hydroxylated (001) surface of monoclinic HfO2 with 7.6 bridging OH groups per nm², surface O atom (bonded to 2 Hf, and to Hf of the adsorbate; 0.2 Å below the adsorbate-free surface's top heavy atom) beside the adsorbed product of the step O-H* + O-Hf(C5H5)(NMe2)2* → (O)2Hf(C5H5)(NMe2)* + HNMe2 (earlier: HfCp(NMe2)3 binds at O-H and loses NMe2 as HNMe2), coverage 0.95 per nm²
functional: r2SCAN ΔSCF on r2SCAN+rVV10 geometries
remark: its lab check passed, but had no case like this; the product may have lower forms
core-level O 1s binding energy (from the vacuum level of the adsorbate-free surface, calibrated to one measured line): 535.79 eV
core-level O 1s binding-energy shift (relative to the substrate's own line): 0.49 eV
initial-state part of the O 1s shift (relative to the substrate's own line): 0.41 eV
final-state (screening) part of the O 1s shift (relative to the substrate's own line): 0.08 eV